We ran DFT-PBEsol on VPdGeSi (space group Pm, no. 6) and found that its average distance from the V site to its 10 nearest neighbors is 2.660 Å.